r²SCAN run on a-GaZnO (Ga:Zn = 5:1), O atom (bonded to 3 Ga; 3.02 Å from the defect) at an O vacancy holding two H (charge +2; as one H on metal and a hydroxyl; the missing O was bonded to 3 Ga; nearest metals Ga at 1.8 Å, Ga at 1.8 Å, Ga at 2.5 Å, Ga at 3.3 Å and Ga at 3.4 Å) (remark: such values missed their lab check; a learned potential made the glass) finished: ¹⁷O quadrupole coupling constant (C_Q) = 2.95 MHz, electric-field-gradient (EFG) asymmetry η = 0.59
r²SCAN on HSE06 geometries run on theta-Al₂O₃, (Mg_Al + F_O) complex, charge +1, spin 1/2, on the O site with 3 Al at a mean 1.83 Å and the Al site with 6 O at a mean 1.93 Å, about C1 symmetry, nucleus: O with 3 Al at 1.76 to 1.89 Å, 2.95 Å from the atom with the most spin (remark: HSE06, which gave the structure, may spread the hole too far; in a test radical the isotropic part was over 25% off the all-electron value) finished: isotropic part of the ¹⁷O hyperfine tensor = -9.63 MHz, ¹⁷O anisotropic HFCC A_aniso (A∥ = A_iso + 2A_aniso) = -10.0 MHz
ωB97X-D3(BJ) run on gas-phase formation of NiH₂ and SiH₃Cl from NiHCl and SiH₄ via ligand exchange (remark: a ground state's spin is unsure) finished: length of the newly formed Ni–H bond in the first product = 1.54 Å, MBO of the newly formed Ni–H bond in product 1 = 0.93, Hirshfeld charge of Ni in the first product = 0.29 e
HSE06 ΔSCF on r²SCAN+rVV10 geometries run on β-Si₃N₄(0001) slab terminated by 6.0 NH₂ and 6.0 NH per square nanometer of surface, C atom (in a molecule with no bond to the surface; bonded to 3 H and N; one of 8 alike) of intact adsorbed Ti(NMe2)4, surface coverage 0.67 nm⁻² (remark: its lab check passed, but had no case like this) finished: C 1s core-level binding energy (CLBE, from the surface's pre-adsorption vacuum level, aligned to one measured peak) = 289.94 eV
r²SCAN+rVV10 run on zb-Zn₀.₆₇Mg₀.₃₃O:Ce with Ce on 4.17% of cation sites and compensating cation vacancies on 4.17%, fully relaxed, single Zn₂₈Mg₁₆Ce₂O₄₈ SQS (remark: not checked against measurements) finished: energy relative to the wurtzite phase = 26.4 meV per formula unit
r²SCAN run on a-InZnO (In:Zn = 5:1), Zn atom (bonded to 5 O; 3.66 Å from the defect) at interstitial H (charge -1; as H on metal; nearest metals In at 1.8 Å, In at 2.1 Å, In at 2.8 Å, In at 3.1 Å and In at 3.2 Å) (remark: not checked against measurements; a learned potential made the glass; usually not the lowest form at this charge; without the cell's charged background, about 0.2 eV higher per unit of positive charge; with the core hole its sign may differ) finished: Zn 1s XPS binding energy shift (initial-state approximation) referenced to the mean of all Zn sites in the defect-free film = -0.07 eV, initial-state Zn 1s core-level shift (CLS) from the same atom's binding energy in the pristine structure = -0.03 eV
HSE06 ΔSCF on r²SCAN geometries run on C-type Y₂O₃, (Hf_Y + Hf_Y) complex, charge 0, on the Y site with 6 O at 2.25 to 2.33 Å, atom: Hf with 5 O at 2.06 to 2.34 Å, part of the defect (remark: such values missed their lab check, which had only other elements; the frozen core may make Hf's shifts 10 to 20% too large) finished: Hf 4f core-level binding energy shift relative to substitutional Hf on the Y site in charge state +1 = -1.66 eV
harmonic transition-state theory on RPBE//rev-vdW-DF2 run on elementary step CH₃OH* + * → CH₂OH* + H* on NiAl(100) with Al termination finished: decadic logarithm of the forward rate coefficient in s⁻¹ at 200 °C = -0.8, decadic logarithm of the forward rate coefficient in s⁻¹ at 300 °C = 1.4, decadic logarithm of the forward rate coefficient in s⁻¹ at 400 °C = 3.0, log10 kb (s⁻¹ per site, unit coverages) at 300 °C = -3.0, reactive sticking coefficient at 300 °C (log10) = -10.7
HSE06 ΔSCF on r²SCAN geometries run on cuprite (Cu₂O), (Hᵢ + V_O) complex, charge +1, atom: Cu with 1 H at 1.62 Å and 1 O at 1.90 Å, 1.6 Å from the defect (remark: such values missed their lab check, which had only other elements; the H fills the vacancy) finished: ΔBE(Cu 2p) vs. defect-free bulk = 1.27 eV
r²SCAN run on amorphous mixed oxide of indium, gallium and zinc in the atomic proportions 1:4:1, Ga atom (with a share of the trapped electrons; neighbours O at 1.96, 2.04, 2.07 and 2.17 Å; nearest metal Ga at 2.87 Å; 1.81 Å from the defect) at an O vacancy holding one H (charge -1; as H on metal; the missing O was bonded to 1 In and 2 Ga; nearest metals In at 1.8 Å, Ga at 1.8 Å, Ga at 2.4 Å, Ga at 3.2 Å and Ga at 3.3 Å) (remark: a learned potential made the glass; metals trap two of the electrons, and in HSE06 such forms are almost never as stable as charge +1) finished: increase in s-electron count within the atomic sphere relative to the same atom without the defect = 0.12
r²SCAN run on GaP (F-43m, cubic), Li_i at the 30° P-core Shockley partial, Burgers vector 1/6⟨112⟩, line along ⟨110⟩, glide plane (111), core structure: glide set, with its core atoms paired along the line, one defect per 15.4 Å of line (remark: this method missed its lab check in Si; includes the potential of a charged line, which depends on the cell) finished: binding energy to the dislocation (positive = attractive) for a mid-gap Fermi level, charge state -1 at the core and +1 in the bulk = 0.98 eV, defect–dislocation interaction energy at defect charge q = +1, with attraction counted as positive = -0.04 eV
DD-PBE0 on HSE06 geometries run on monoclinic HfO₂ (P2₁/c, monoclinic), (V_O + S_O) complex, charge +1, spin 1/2, on the O site with 3 Hf at a mean 2.08 Å and the O site with 3 Hf at a mean 2.08 Å, about C1 symmetry, nucleus: Hf with 6 O at 2.03 to 2.28 Å and 1 S at 2.50 Å, 5.95 Å from the atom with the most spin (remark: hardly checked against measurements for such a metal; the orbital term is left out, and may be large; the isotropic part lacks core polarization) finished: isotropic component of the ¹⁷⁷Hf hyperfine tensor = 45.6 MHz, dipolar ¹⁷⁷Hf hyperfine coupling constant T (A∥ = a_iso + 2T) = 2.59 MHz
HSE run on N substituting for O near the interface of SiO₂ on Si₃N₄, at a depth of 0.3 Å in amorphous Si₃N₄ from interface 2, 2-fold coordinated by Si (remark: one site in one model; the glass itself may hold the carrier; this method missed its lab check) finished: ε(+1/0) − E_VBM, a-Si₃N₄ = 0.48 eV, E_CBM(a-Si₃N₄) − ε(+1/0) = 3.96 eV, ε(+1/0) − E_VBM, a-SiO₂ = 2.81 eV, E_CBM(a-SiO₂) − ε(+1/0) = 4.66 eV
rev-vdW-DF2 run on CHOH adsorbed on Ru(0001) precovered with 5.9 O per nm², 1.02 nm² cell (remark: this method missed its lab check on clean surfaces; an adsorbed state may be short-lived) finished: change in adsorption energy relative to the clean surface (positive = weaker binding) = 0.03 eV
r²SCAN on PBEsol geometries run on NiSi2 (Fm-3m), randomly placed Al atoms on Si sites, 5.8 per 100 lattice sites, or 9% of the Si sites finished: density of states at the Fermi level = 0.24 states/(eV atom)
r²SCAN run on 2H-WS2 (P63/mmc), Mo on W's site next to interstitial H, 2H polytype, at the measured lattice, charge -1, Cs symmetry, local vibrational mode: the highest of 4, mainly a stretch of S-H (remark: rough, as the stretch pulls hard on its neighbours) finished: deuterium isotopic shift Δν in the harmonic approximation (D substituted for the defect H) = -486.9 1/cm, H/D wavenumber ratio in the harmonic approximation on deuteration of the defect = 1.399, isotopic shift of the harmonic frequency on replacing ³²S with ³⁴S at one site 1.45 Å from the H atom of the defect = -1.0 1/cm
RPBE//rev-vdW-DF2 run on Ni(CH₂CHCH₂)₂ adsorbed on δ-Ni₂Si(100) (b < a < c setting) with Ni termination (remark: the same calculation in rev-vdW-DF2 missed its lab check) finished: chemisorption or physisorption energy (negative if bound) = -1.37 eV
r²SCAN+rVV10 run on bare GaSb(110), etch step SF4(g) → F (on 1 Ga) + SF3 (on 1 Sb) (SF4 breaking its S-F bond), 1.58 nm² cell (remark: not checked against measurements; no saddle was found; the barrier from the intact adsorbed state is unknown) finished: barrier height above the first point on the reaction path = 0.00 eV
HSE06 on r²SCAN geometries run on amorphous mixed oxide of indium, gallium and zinc in the atomic proportions 2:1:1, O atom (bonded to 3 In at 2.12 to 2.20 Å), pristine, quenched model 8 (remark: such values missed their lab check; a learned potential made the glass) finished: ¹⁷O quadrupole coupling constant (C_Q) = 5.07 MHz
DD-r²SCAN run on GaN, (Ca_Ga + As_N) complex, lowest-energy configuration for each charge state (remark: its two charges lie on unlike sites or axes; not checked against measurements) finished: (1+/0) thermodynamic transition level above the valence band edge = 0.81 eV, pressure coefficient of ε(+1/0) − EV = 5 meV/GPa, ∂(E_CBM − ε(+1/0))/∂P = 33 meV/GPa
HSE06+rVV10 on r²SCAN+rVV10 geometries run on one calcium atom on free-standing monolayer 1H-MoSe₂ with one molybdenum vacancy (remark: the same calculation in r2SCAN+rVV10 missed its lab check) finished: Eb at the lowest-energy site, relative to the free atom (positive = bound) = 6.41 eV, ETS (through-sheet penetration, free atom = 0) = -4.20 eV, energy relative to an adatom on the pristine sheet at its deepest site = -5.19 eV, relative energy of the pass-through transition state (zero: adatom on pristine sheet) = -2.98 eV
r²SCAN on HSE06 geometries run on α-quartz SiO₂, (Liᵢ + N_O) complex, charge +1, spin 1/2, about C1 symmetry, nucleus: Li with 3 O at 1.94 to 1.98 Å, 1 N at 2.00 Å and 2 Si at 2.58 Å, part of the defect, 2.0 Å from the atom with the most spin finished: ⁷Li Fermi contact coupling A_iso = -3.81 MHz, axial component b of the ⁷Li hyperfine tensor (A∥ = A_iso + 2b) = 2.54 MHz, CQ(⁷Li) = -0.10 MHz, local spin population from Voronoi analysis = 0.001 electrons
HSE06-D3(BJ)//r²SCAN+rVV10 run on H-covered diamond(110), neutral Al atom on C's site, 1.07 nm² cell (remark: r2SCAN+rVV10 missed its lab check) finished: ΔE(5→1) for segregation between atomic layers (negative if favourable) = -3.53 eV, ΔE_seg from the 5th to the 3rd atomic layer (negative favours segregation) = -0.37 eV, segregation energy to the fourth atomic layer, referenced to the fifth layer (negative if favorable) = -0.08 eV, segregation energy from the fifth atomic layer to the top atomic layer, with that site's H gone to the gas as ½ H2 (negative if favourable) = -2.92 eV
r²SCAN run on interstitial H in amorphous In-Ge oxide (In:Ge = 5:1), mean over samples, Fermi level at the conduction band minimum, against ½H2 (remark: a learned potential made the glass; the activation energy is too high, to judge by measurements on In-Ga-Zn oxides) finished: combined formation (lowest) and long-range migration energy, E_f + Eb, in the +1 charge state = -0.38 eV
r²SCAN run on MgZnO2 (Pmc21) with Ga on 6.25% of the Mg sites (1.3×10²¹ cm⁻³), ordered alloy, periodic array of neutral dopants, at the undoped r2SCAN lattice, no spin-orbit coupling (remark: not checked against measurements) finished: EF − EC (rigid-band approximation, undoped host at the same electron concentration) = 1.096 eV, rigid-band density of states at the Fermi level of the undoped host at the same electron concentration = 2.3e+21 per eV per cm³
rev-vdW-DF2//r²SCAN+rVV10 run on α-AlF₃(01-12), 5c site, ligand transfer F* + HI → I* + HF, which hands I to a top Al atom (originally bonded to 5 F), surface unit cell of 1.92 nm² (remark: not checked against measurements) finished: most strongly bound state energy found, relative to the isolated reactants = -0.93 eV, reaction energy from the most strongly bound state found to the separated products = 1.47 eV
LAK ΔSCF on r²SCAN geometries run on a-InZnO (In:Zn = 1:2), O atom (neighbours Zn at 2.00 Å (which has 3 O), Zn at 2.02 Å (4 O), In at 2.11 Å (4 O), In at 2.31 Å (6 O); 2.66 Å from the defect) at an O vacancy (charge 0; the missing O was bonded to 2 In and 2 Zn; nearest metals In at 1.8 Å, Zn at 1.8 Å, Zn at 2.5 Å, In at 2.7 Å and Zn at 3.1 Å) (remark: not checked against measurements; a learned potential made the glass) finished: O 1s core-level binding energy shift relative to the O average in the defect-free film = 0.41 eV
r²SCAN with HSE06 band edges run on InAlP2 (P-4m2), interstitial Ti, in the growth that favours it most, with chemical potentials relative to the elements of -1.89 eV for Ti (remark: a lower state may be missing; an unsure finite-size correction; not checked against measurements) finished: formation energy in the +4 charge state with the Fermi level at the valence band maximum = 0.55 eV, formation energy in the +3 charge state with the Fermi level at the valence band maximum = 0.76 eV
optB86b-vdW run on parallel bilayer of CdI2-type ZnBr2 on PtSe2 midway between AbC AbC and AbC BcA stacking, atomic planes listed from the bottom, A/B/C for anions, layers strained to share one in-plane unit cell (remark: not checked against measurements) finished: electrostatic potential of the top vacuum region relative to the bottom one = 175.9 mV
r²SCAN-D4//rev-vdW-DF2 run on solid La(thd)3(bipy), molecular solid in P-1, primitive cell of 2 formula units, assumed to pack like the corresponding dysprosium compound (remark: the same calculation in rev-vdW-DF2 missed its lab check on differences between like compounds; melting and decomposition are ignored; this method overstates metal-organics' vapor pressures, on average over tenfold; a very soft mode may overstate the entropy and pressure) finished: log₁₀[p_vap(25 °C)/Pa] = -8.8, log₁₀[p_vap(175 °C)/Pa] = 2.1, log₁₀[p_vap(225 °C)/Pa] = 4.3, log₁₀[p_vap(275 °C)/Pa] = 6.0, T_sub at a vapor pressure of 1 Torr = 449 K
HSE06 on r²SCAN geometries run on rutile GeO₂ (P42/mnm) containing 1.5×10²¹ cm⁻³ substitutional Cl on O sites (2.08% site fraction), periodic dopants in charge state q = 0, undoped lattice parameters from r2SCAN, w/o SOC (remark: not checked against measurements) finished: no. of mobile electrons per dopant atom = 1, computed Eg (undoped host) = 3.720 eV
r²SCAN + T-matrix run on C (Fd-3m), W on C's site, charge +1, 1 unpaired electron (remark: not checked against measurements; leaves out scattering by the defect's spin or reorientation; rough, as its electronic state depends on the k-points; the force constants are rough) finished: lowest resonant phonon-scattering frequency, sharp or broad, from the scattering phase shifts = 3.7 THz